Calculated properties

* gold (Au) [Fm-3m], Au-site Ar impurity at the 60° dislocation (b = 1/2⟨110⟩), Burgers vector b = 1/2⟨110⟩, ξ = ⟨110⟩, glide on (111), linear defect density of 1 per 8.7 Å: PBEsol distance between Ar and its closest neighboring atom at the core 2.92 Å, net charge of Ar at the dislocation core from Löwdin population analysis 0.11 e, lowest-energy site to core center distance 3.8 Å, excess Voronoi volume of its most stable site in the clean dislocation core 4.7 %